Calculated properties

| Formula | Symmetry | Method | Result |
|---|---|---|---|
| Y2Ni4GeAs3 | P-4m2, #115 | r2SCAN meta-GGA | Y 4d PDOS per atom integrated over occupied states 2.2; EF-referenced center of mass of the occupied Y 4d partial DOS -3.14 eV; Ni 3d PDOS per atom integrated over occupied states 8.9; EF-referenced center of mass of the occupied Ni 3d partial DOS -2.23 eV; Ge 4s PDOS per atom integrated over occupied states 1.5; EF-referenced center of mass of the occupied Ge 4s partial DOS -9.10 eV |
| MnCo2GaC | P4/mmm, #123 | r2SCAN meta-GGA | Mn 3d PDOS per atom integrated over occupied states 5.7; EF-referenced center of mass of the occupied Mn 3d partial DOS -2.68 eV; Co 3d PDOS per atom integrated over occupied states 7.7; EF-referenced center of mass of the occupied Co 3d partial DOS -2.54 eV; Ga 4s PDOS per atom integrated over occupied states 1.3; EF-referenced center of mass of the occupied Ga 4s partial DOS -7.55 eV |
| Zr4NbIn3 | I4/mcm | r2SCAN meta-GGA | Zr 4d PDOS per atom integrated over occupied states 3.0; EF-referenced center of mass of the occupied Zr 4d partial DOS -1.43 eV; Nb 4d PDOS per atom integrated over occupied states 4.2; EF-referenced center of mass of the occupied Nb 4d partial DOS -1.57 eV; In 5s PDOS per atom integrated over occupied states 1.1; EF-referenced center of mass of the occupied In 5s partial DOS -6.04 eV |
| Ca2ScAu4Ga3 | P-4m2 | r2SCAN meta-GGA | Sc 3d PDOS per atom integrated over occupied states 1.8; EF-referenced center of mass of the occupied Sc 3d partial DOS -2.24 eV; Au 5d PDOS per atom integrated over occupied states 9.6; EF-referenced center of mass of the occupied Au 5d partial DOS -5.22 eV; Ga 4s PDOS per atom integrated over occupied states 1.5; EF-referenced center of mass of the occupied Ga 4s partial DOS -6.59 eV |
| Mn3(P2O7)2 | P1, #1 | r²SCAN+U | Mn 3d PDOS per atom integrated over occupied states 5.0; DOS-weighted average of E − E_VBM over occupied Mn 3d states -3.64 eV; P 3p PDOS per atom integrated over occupied states 1.1; DOS-weighted average of E − E_VBM over occupied P 3p states -6.57 eV; O 2p PDOS per atom integrated over occupied states 5.0; DOS-weighted average of E − E_VBM over occupied O 2p states -4.25 eV |
| Rb3U2NpO9 | P-3m1 | r²SCAN+U | Np 6d PDOS per atom integrated over occupied states 1.6; DOS-weighted average of E − E_VBM over occupied Np 6d states -3.65 eV; Np 5f PDOS per atom integrated over occupied states 3.6; DOS-weighted average of E − E_VBM over occupied Np 5f states -1.66 eV; O 2p PDOS per atom integrated over occupied states 4.7; DOS-weighted average of E − E_VBM over occupied O 2p states -2.69 eV |
| Cu3Zn | Pm-3m | r2SCAN meta-GGA | Cu 3d PDOS per atom integrated over occupied states 9.8; EF-referenced center of mass of the occupied Cu 3d partial DOS -3.25 eV; Zn 3d PDOS per atom integrated over occupied states 10; EF-referenced center of mass of the occupied Zn 3d partial DOS -7.75 eV |
| Y6PdTe2 | P-62m, #189 | r²SCAN+rVV10 | Y 4d PDOS per atom integrated over occupied states 2.1; EF-referenced center of mass of the occupied Y 4d partial DOS -1.64 eV; Pd 4d PDOS per atom integrated over occupied states 9.2; EF-referenced center of mass of the occupied Pd 4d partial DOS -3.66 eV; Te 5s PDOS per atom integrated over occupied states 1.6; EF-referenced center of mass of the occupied Te 5s partial DOS -12.52 eV |
| ZrNiZnIn | F-43m, #216 | r2SCAN meta-GGA | In 5s PDOS per atom integrated over occupied states 1.2; EF-referenced center of mass of the occupied In 5s partial DOS -7.26 eV; In 5p PDOS per atom integrated over occupied states 2.9; EF-referenced center of mass of the occupied In 5p partial DOS -3.69 eV |
| Mg2WB6 | P6/mmm | r2SCAN meta-GGA | W 5d PDOS per atom integrated over occupied states 4.8; EF-referenced center of mass of the occupied W 5d partial DOS -3.97 eV; B 2p PDOS per atom integrated over occupied states 2.8; EF-referenced center of mass of the occupied B 2p partial DOS -5.07 eV |
| NiPt2Au | P4mm | r2SCAN meta-GGA | Ni 3d PDOS per atom integrated over occupied states 8.7; EF-referenced center of mass of the occupied Ni 3d partial DOS -2.08 eV; Pt 5d PDOS per atom integrated over occupied states 9.0; EF-referenced center of mass of the occupied Pt 5d partial DOS -3.28 eV; Au 5d PDOS per atom integrated over occupied states 9.7; EF-referenced center of mass of the occupied Au 5d partial DOS -4.67 eV |
| RbOsH2Cl8 | P-1, #2 | r²SCAN+rVV10 | Rb 4p PDOS per atom integrated over occupied states 6.0; DOS-weighted average of E − E_VBM over occupied Rb 4p states -8.93 eV; Os 5d PDOS per atom integrated over occupied states 5.7; DOS-weighted average of E − E_VBM over occupied Os 5d states -3.60 eV; H 1s PDOS per atom integrated over occupied states 0.4; DOS-weighted average of E − E_VBM over occupied H 1s states -5.35 eV |
| SrMgGe | P4/nmm, #129 | r2SCAN meta-GGA | Ge 4s PDOS per atom integrated over occupied states 1.7; EF-referenced center of mass of the occupied Ge 4s partial DOS -8.31 eV; Ge 4p PDOS per atom integrated over occupied states 4.5; EF-referenced center of mass of the occupied Ge 4p partial DOS -2.01 eV |
| DyAgSn | P63mc, #186 | r2SCAN meta-GGA | Sn 5p PDOS per atom integrated over occupied states 3.3; EF-referenced center of mass of the occupied Sn 5p partial DOS -2.64 eV |
| KGeTaS5 | P-1, #2 | r2SCAN meta-GGA | S 3p PDOS per atom integrated over occupied states 4.6; DOS-weighted average of E − E_VBM over occupied S 3p states -2.04 eV |
| BiFeO4 | I41md | r²SCAN+U | O 2p PDOS per atom integrated over occupied states 5.0; DOS-weighted average of E − E_VBM over occupied O 2p states -2.48 eV |
| Pt4GaGe | P4/mmm | r2SCAN meta-GGA | Ge 4s PDOS per atom integrated over occupied states 1.4; EF-referenced center of mass of the occupied Ge 4s partial DOS -10.37 eV; Ge 4p PDOS per atom integrated over occupied states 2.8; EF-referenced center of mass of the occupied Ge 4p partial DOS -5.45 eV |
| Ba4AgCuO6 | Cmcm, #63 | r²SCAN+U | O 2p PDOS per atom integrated over occupied states 5.3; DOS-weighted average of E − E_VBM over occupied O 2p states -1.74 eV |
| Sr2Pt4InAl3 | P-4m2 | r2SCAN meta-GGA | Al 3p PDOS per atom integrated over occupied states 2.2; EF-referenced center of mass of the occupied Al 3p partial DOS -3.30 eV |
| ScTiGe4 | Amm2, #38 | r2SCAN meta-GGA | Ge 4p PDOS per atom integrated over occupied states 2.8; EF-referenced center of mass of the occupied Ge 4p partial DOS -3.54 eV |
| Cd3BeS4 | I-42m | r2SCAN meta-GGA | Cd 4d PDOS per atom integrated over occupied states 10; DOS-weighted average of E − E_VBM over occupied Cd 4d states -7.57 eV; S 3p PDOS per atom integrated over occupied states 5.0; DOS-weighted average of E − E_VBM over occupied S 3p states -2.11 eV |
| UIn3 | Pm-3m | r2SCAN meta-GGA | In 5p PDOS per atom integrated over occupied states 1.8; EF-referenced center of mass of the occupied In 5p partial DOS -2.93 eV |
| La3Ni3Zn | Cmcm | r2SCAN meta-GGA | La 5d PDOS per atom integrated over occupied states 2.5; EF-referenced center of mass of the occupied La 5d partial DOS -1.98 eV; La 4f PDOS per atom integrated over occupied states 0.2; EF-referenced center of mass of the occupied La 4f partial DOS -1.58 eV; Ni 3d PDOS per atom integrated over occupied states 8.9; EF-referenced center of mass of the occupied Ni 3d partial DOS -1.86 eV |
| ScHBr2 | P63/mmc | r²SCAN+rVV10 | Sc 3d PDOS per atom integrated over occupied states 1.7; H 1s PDOS per atom integrated over occupied states 1.2; DOS-weighted average of E − E_VBM over occupied H 1s states -3.17 eV; Br 4p PDOS per atom integrated over occupied states 5.3; DOS-weighted average of E − E_VBM over occupied Br 4p states -2.62 eV |
| K2Zn2O3 | P21/c | r2SCAN meta-GGA | K 3p PDOS per atom integrated over occupied states 5.9; DOS-weighted average of E − E_VBM over occupied K 3p states -12.70 eV; Zn 3d PDOS per atom integrated over occupied states 9.9; DOS-weighted average of E − E_VBM over occupied Zn 3d states -4.90 eV; O 2p PDOS per atom integrated over occupied states 5.4; DOS-weighted average of E − E_VBM over occupied O 2p states -1.94 eV |
| Fr2NaEuI6 | Fm-3m, #225 | r²SCAN+rVV10 | Eu 5d PDOS per atom integrated over occupied states 1.8; Eu 4f PDOS per atom integrated over occupied states 6.5; EF-referenced center of mass of the occupied Eu 4f partial DOS -0.93 eV; I 5p PDOS per atom integrated over occupied states 5.5; EF-referenced center of mass of the occupied I 5p partial DOS -1.11 eV |
| YMg2Ag2 | I4/mmm, #139 | r2SCAN meta-GGA | Y 4d PDOS per atom integrated over occupied states 2.1; EF-referenced center of mass of the occupied Y 4d partial DOS -1.71 eV; Ag 4d PDOS per atom integrated over occupied states 9.8; EF-referenced center of mass of the occupied Ag 4d partial DOS -5.32 eV |
| Hf2ZrN | Pnna, #52 | r2SCAN meta-GGA | Hf 5d PDOS per atom integrated over occupied states 2.8; EF-referenced center of mass of the occupied Hf 5d partial DOS -1.83 eV; Zr 4d PDOS per atom integrated over occupied states 2.9; EF-referenced center of mass of the occupied Zr 4d partial DOS -1.69 eV; N 2p PDOS per atom integrated over occupied states 4.1; EF-referenced center of mass of the occupied N 2p partial DOS -5.06 eV |
| Ba3GeO5 | R3m, #160 | r2SCAN meta-GGA | Ba 5p PDOS per atom integrated over occupied states 5.9; DOS-weighted average of E − E_VBM over occupied Ba 5p states -11.21 eV; Ge 4s PDOS per atom integrated over occupied states 0.5; DOS-weighted average of E − E_VBM over occupied Ge 4s states -6.56 eV; Ge 4p PDOS per atom integrated over occupied states 1.0; DOS-weighted average of E − E_VBM over occupied Ge 4p states -3.83 eV |
| LaNi2Cu4 | I4/mmm, #139 | r2SCAN meta-GGA | La 5d PDOS per atom integrated over occupied states 2.8; EF-referenced center of mass of the occupied La 5d partial DOS -3.15 eV; La 4f PDOS per atom integrated over occupied states 0.2; EF-referenced center of mass of the occupied La 4f partial DOS -2.54 eV; Ni 3d PDOS per atom integrated over occupied states 8.9; EF-referenced center of mass of the occupied Ni 3d partial DOS -1.46 eV |
| C2H3CuN4 | P21/c, #14 | r²SCAN+rVV10 | Cu 3d PDOS per atom integrated over occupied states 9.7; DOS-weighted average of E − E_VBM over occupied Cu 3d states -0.97 eV; C 2p PDOS per atom integrated over occupied states 2.0; DOS-weighted average of E − E_VBM over occupied C 2p states -6.69 eV; N 2p PDOS per atom integrated over occupied states 3.6; DOS-weighted average of E − E_VBM over occupied N 2p states -6.05 eV |
| Li6MnV3(PO4)6 | P1, #1 | r²SCAN+U | O 2p PDOS per atom integrated over occupied states 5.1; DOS-weighted average of E − E_VBM over occupied O 2p states -4.48 eV |